Calculated properties

1. Cs2SrO2 in Ibam: G₀W₀@r2SCAN (with r2SCAN's spin-orbit coupling added) calculated lowest direct G₀W₀ quasiparticle gap including SOC 3.76 eV, calculated G0W0+SOC direct–fundamental gap difference 0.01 eV
2. 2H-tungsten diselenide: G₀W₀@r2SCAN (with r2SCAN's spin-orbit coupling added) calculated lowest direct G₀W₀ quasiparticle gap including SOC 1.74 eV, calculated G0W0+SOC direct–fundamental gap difference 0.29 eV
3. radium bromide (RaBr2) in Fm-3m: G₀W₀@r2SCAN (with r2SCAN's spin-orbit coupling added) calculated lowest direct G₀W₀ quasiparticle gap including SOC 6.72 eV, calculated G0W0+SOC direct–fundamental gap difference 0.00 eV
4. LiInO2 in I41/amd: G₀W₀@r2SCAN (with r2SCAN's spin-orbit coupling added) calculated lowest direct G₀W₀ quasiparticle gap including SOC 4.57 eV, calculated G0W0+SOC direct–fundamental gap difference 0.64 eV
5. Sr2SiB2O7 in P-42_1m: G₀W₀@r2SCAN (with r2SCAN's spin-orbit coupling added) calculated lowest direct G₀W₀ quasiparticle gap including SOC 8.37 eV, calculated G0W0+SOC direct–fundamental gap difference 0.15 eV
6. B2P2O7F2 in R-3: G₀W₀@r2SCAN calculated lowest direct G₀W₀ quasiparticle gap including SOC 11.35 eV, calculated G0W0+SOC direct–fundamental gap difference 0.00 eV
7. Tl2TiO3 in Pnma: G₀W₀@r2SCAN (with r2SCAN's spin-orbit coupling added) calculated lowest direct G₀W₀ quasiparticle gap including SOC 3.35 eV, calculated G0W0+SOC direct–fundamental gap difference 0.09 eV
8. SiBO3 in R3: G₀W₀@r2SCAN calculated lowest direct G₀W₀ quasiparticle gap including SOC 8.53 eV, calculated G0W0+SOC direct–fundamental gap difference 0.08 eV
9. MgNb2O4 in P6_3/mmc: G₀W₀@r2SCAN (with r2SCAN's spin-orbit coupling added) calculated lowest direct G₀W₀ quasiparticle gap including SOC 2.49 eV, calculated G0W0+SOC direct–fundamental gap difference 0.37 eV
10. RbBa2SiO4F in I4/mcm: G₀W₀@r2SCAN (with r2SCAN's spin-orbit coupling added) calculated lowest direct G₀W₀ quasiparticle gap including SOC 7.43 eV, calculated G0W0+SOC direct–fundamental gap difference 0.26 eV
11. MgZn2O3 in Cmc2_1: G₀W₀@r2SCAN (with r2SCAN's spin-orbit coupling added) calculated lowest direct G₀W₀ quasiparticle gap including SOC 4.09 eV, calculated G0W0+SOC direct–fundamental gap difference 0.00 eV
12. zinc germanium nitride (ZnGeN2) in Pmc2_1: G₀W₀@r2SCAN (with r2SCAN's spin-orbit coupling added) calculated lowest direct G₀W₀ quasiparticle gap including SOC 2.93 eV, calculated G0W0+SOC direct–fundamental gap difference 0.00 eV